First-principles data

Crystal, Symmetry, Method, Remark, Result
ordered HgS0.8Te0.2, "R3m, rhombohedral", PBEsol, -, modulus of rigidity (Hill average) 14.34 GPa; VRH Young's modulus 39.55 GPa; elastic constant C11 75.55 GPa; elastic constant C12 47.86 GPa; elastic constant C13 39.00 GPa; elastic constant C33 87.63 GPa
CdCN2 (cadmium cyanamide), "C2/m, monoclinic", PBEsol, -, "modulus of rigidity (Hill average) 24.26 GPa; VRH Young's modulus 67.24 GPa; polycrystalline Poisson's ratio ν (Hill average) 0.386; speed of sound (longitudinal, polycrystalline) 5.202 km s⁻¹; v_t (polycrystal) 2.242 km s⁻¹; Debye temperature from elastic constants 319.8 K"
BaSrNF, "R3m, rhombohedral", PBEsol, -, modulus of rigidity (Hill average) 17.60 GPa; VRH Young's modulus 47.27 GPa; elastic constant C11 104.1 GPa; elastic constant C12 38.58 GPa; elastic constant C13 17.95 GPa
Cd2HgSTe2, "P3m1, trigonal", PET-OMat-S (machine-learned potential), -, modulus of rigidity (Hill average) 14.07 GPa; VRH Young's modulus 37.56 GPa; elastic constant C11 59.40 GPa; elastic constant C12 27.43 GPa; elastic constant C13 25.09 GPa; elastic constant C33 66.49 GPa
Mg2PtAg intermetallic, "P4/mmm, tetragonal", SevenNet-l3i5 (machine-learned potential), -, modulus of rigidity (Hill average) 17.79 GPa; VRH Young's modulus 50.26 GPa; elastic constant C11 136.7 GPa; elastic constant C12 70.36 GPa; elastic constant C13 86.36 GPa; elastic constant C33 107.7 GPa
magnesium cadmium zinc selenide MgCd3Zn2Se6, "P3m1, trigonal", PET-OMat-S (machine-learned potential), -, modulus of rigidity (Hill average) 17.75 GPa; VRH Young's modulus 47.34 GPa; elastic constant C11 70.33 GPa; elastic constant C12 36.49 GPa; elastic constant C13 31.81 GPa; elastic constant C33 85.40 GPa
PbSiO4, "Cmmm, orthorhombic", PBEsol, -, "modulus of rigidity (Hill average) 78.72 GPa; VRH Young's modulus 208.6 GPa; polycrystalline Poisson's ratio ν (Hill average) 0.325; speed of sound (longitudinal, polycrystalline) 6.297 km s⁻¹; v_t (polycrystal) 3.207 km s⁻¹; Debye temperature from elastic constants 483.7 K"
Cu2SiS3, "Imm2, orthorhombic", PBEsol, -, "modulus of rigidity (Hill average) 37.28 GPa; VRH Young's modulus 98.78 GPa; polycrystalline Poisson's ratio ν (Hill average) 0.325; speed of sound (longitudinal, polycrystalline) 5.939 km s⁻¹; v_t (polycrystal) 3.025 km s⁻¹"
KLi6PO6, R-3m, PET-OMAD-S (machine-learned potential), -, modulus of rigidity (Hill average) 65.80 GPa; VRH Young's modulus 162.3 GPa; elastic constant C11 188.0 GPa; elastic constant C12 66.44 GPa; elastic constant C13 44.78 GPa; elastic constant C33 226.2 GPa
potassium sodium tantalum oxide K2NaTaO8, "I-42m, tetragonal", MACE-MPA-0+D3(BJ) (machine-learned potential), doubtful: it relaxed to a cell whose proportions differ from the given one's by over 8%, modulus of rigidity (Hill average) 8.74 GPa; VRH Young's modulus 24.37 GPa; elastic constant C11 81.98 GPa; elastic constant C12 31.57 GPa; elastic constant C13 26.82 GPa; elastic constant C33 37.80 GPa
RbKTl2Ag4Te4, C2/m, PBEsol, -, "modulus of rigidity (Hill average) 14.44 GPa; VRH Young's modulus 37.32 GPa; polycrystalline Poisson's ratio ν (Hill average) 0.292; speed of sound (longitudinal, polycrystalline) 2.699 km s⁻¹; v_t (polycrystal) 1.462 km s⁻¹"
ruthenium hafnium silicide Ru2HfSi, "P4/mmm, tetragonal", PET-OMAD-S (machine-learned potential), -, "modulus of rigidity (Hill average) 127.2 GPa; VRH Young's modulus 323.3 GPa; ω_max(Γ) of the simulation cell 277.1 1/cm; polycrystalline Poisson's ratio ν (Hill average) 0.271; speed of sound (longitudinal, polycrystalline) 5.846 km s⁻¹; v_t (polycrystal) 3.277 km s⁻¹"
thallium mercury rhodium iodide TlHgRhI6, "P312, trigonal", PET-MAD-S 1.6 (machine-learned potential), -, modulus of rigidity (Hill average) 4.42 GPa; VRH Young's modulus 11.99 GPa; elastic constant C11 27.85 GPa; elastic constant C12 18.15 GPa; elastic constant C13 9.75 GPa; elastic constant C33 12.55 GPa
ordered AlAs0.5P0.5, "C222, orthorhombic", PET-OMat-S (machine-learned potential), -, "modulus of rigidity (Hill average) 43.07 GPa; VRH Young's modulus 108.2 GPa; polycrystalline Poisson's ratio ν (Hill average) 0.257; Vickers hardness (empirical model) 6.504 GPa; speed of sound (longitudinal, polycrystalline) 6.625 km s⁻¹; v_t (polycrystal) 3.791 km s⁻¹"
ordered Ga0.25In0.75As0.5P0.25Sb0.25, "Pm, monoclinic", PET-OMat-S (machine-learned potential), -, "modulus of rigidity (Hill average) 24.50 GPa; VRH Young's modulus 62.61 GPa; ω_max(Γ) of the simulation cell 280.2 1/cm; polycrystalline Poisson's ratio ν (Hill average) 0.278; Vickers hardness (empirical model) 3.699 GPa; speed of sound (longitudinal, polycrystalline) 3.945 km s⁻¹"
AgCu2AsTe4, "Pmn21, orthorhombic", MACE-MPA-0 (machine-learned potential), -, "modulus of rigidity (Hill average) 10.52 GPa; VRH Young's modulus 29.03 GPa; polycrystalline Poisson's ratio ν (Hill average) 0.380; speed of sound (longitudinal, polycrystalline) 3.038 km s⁻¹; v_t (polycrystal) 1.337 km s⁻¹; Debye temperature from elastic constants 146.4 K"